compound & symmetry & functional & remark & formation energy referenced to the C2/m phases of Hf$_3$N$_4$ and Zr$_3$N$_4$ [meV/atom] \\
\hline
HfZr2N4 & Cm & HSE06 hybrid DFT & doubtful: it includes the strain energy of another functional's geometry & 1.993 \\